Ir2I5Br (Cm) by DD-r2SCANH+SOC → theoretical direct band gap 2.498 eV
MgCu2SnS4 (P-42m) by evGW@r2SCAN → theoretical direct band gap 0.946 eV [measured: MgCu2SnS4 (I-42m): band gap 1.6 eV]
In3Ga2P2As3 (Imm2) by hybrid DFT (HSE06) → theoretical direct band gap 0.998 eV
orthorhombic FeSi2 by DFT (PBEsol) → theoretical direct band gap 0.795 eV [measured: smallest direct gap 0.87 eV (β, 77 K, optical measurements)]
C10H14O4Pt (P-1) by DD-RSH-CAM → theoretical direct band gap 5.542 eV
C2H6Zn (P21/c) by r2SCAN+rVV10 → theoretical direct band gap 4.835 eV
C6H7N3O3 (P21/c), -0.8% biaxial strain in the (001) plane by RS-DDH → theoretical direct band gap 5.779 eV
Cu2InAlS2Se2 (P1), at 6 GPa by DFT (PBEsol) → theoretical direct band gap 0.793 eV
Sr2SnI6 (R-3m) by PBE0 → theoretical direct band gap 3.455 eV
Li2InBiBr6 (R-3) by hybrid DFT (HSE06) → theoretical direct band gap 2.890 eV
Tl2GeBr3Cl2I (Cm), on the lattice of Cs2GeBr3Cl2I by hybrid DFT (HSE06) → theoretical direct band gap 1.844 eV, m_h* (harmonic average over directions) 1.065 m_0
NaSbSe2 (C2/c) by hybrid DFT (HSE06) → theoretical direct band gap 1.282 eV [measured: NaSbSe2 (Fm-3m): band gap 1.3 eV (298 K, approximate)]
ZrSiS4 (I41/amd) by DFT (PBEsol) → theoretical direct band gap 1.714 eV
Pb5CdSe3Te3 (P3m1), -4.5% biaxial strain in the (11-20) plane, other dimensions held by DFT (r2SCAN) → theoretical direct band gap 0.649 eV
Rb4ZnCdGeSn (Cm), on the lattice of Rb4ZnCdPbSn by DFT (r2SCAN) → theoretical direct band gap 0.634 eV
half-Heusler TiNiPb (F-43m) by DFT (r2SCAN) → theoretical direct band gap 1.212 eV
ZnCN2 (R-3m), +2% uniaxial strain along [1-100] by MN12-SX → theoretical direct band gap 4.299 eV
SrHOCl (C2/m) by mBJ → theoretical direct band gap 7.434 eV
CsBr (Pm-3m), on the lattice of TlBr by DD-r2SCANH → theoretical direct band gap 6.939 eV [measured: unstrained CsBr (CsCl type, Pm-3m): band gap 7.3 eV (mostly low-temperature values)]
Y3Sc3Ta2O14 (C2), on the lattice of Y3Lu3Ta2O14 by hybrid DFT (HSE06) → theoretical direct band gap 5.184 eV
Lu2Si2Se7 (C2/m) by hybrid DFT (HSE06) → theoretical direct band gap 1.977 eV
C2H6Br5SeTa (Cmc21), on the lattice of C2H6Cl5SeTa by ωB97X → theoretical direct band gap 7.521 eV
Ba5Hf4O13 (I4/mmm), +2% uniaxial strain along [001] by hybrid DFT (HSE06) → theoretical direct band gap 5.335 eV
CdSiP2 (I-42d), -0.8% uniaxial strain along [110] by evGW0@PBEsol → theoretical direct band gap 1.929 eV [measured: unstrained CdSiP2 (chalcopyrite, I-42d): smallest direct gap 2.71 eV (90 K, thermoreflectance)]